Simulation summary

tetragonal Ga2InSb3 in #119 / r2SCAN (remark: doubtful: the gap is so narrow that the bands may be crossed or inverted) / theoretical Eg 0.11 eV
monoclinic Al4AsP2Sb in #8 / PBEsol0 (remark: doubtful: it includes the strain energy of another functional's geometry) / mixing enthalpy with respect to Cm Al4As3Sb and Cm Al4P3Sb -1.579 meV/atom